DFT-r2SCAN gives CaEr6Rh2Po2 [Imm2] (element: F) (remark: 4f levels left out) a mean fluorine binding energy at interstitial sites of 6.05 eV, a volume increase of the F-filled structure relative to the unfilled host of 1.6 %, a fluorine atoms accommodated per host formula unit of 2, an E_hull of the F-filled phase (that phase excluded from the hull) of 57 meV/atom and an average binding energy per inserted F atom of 6.05 eV.
DFT-r2SCAN gives Er7 Po2 Si2 [No. 44] (element: F) (remark: 4f levels left out) a mean fluorine binding energy at interstitial sites of 5.88 eV, a volume increase of the F-filled structure relative to the unfilled host of 2.5 %, a fluorine atoms accommodated per host formula unit of 2, an E_hull of the F-filled phase (that phase excluded from the hull) of 71 meV/atom and an average binding energy per inserted F atom of 5.88 eV.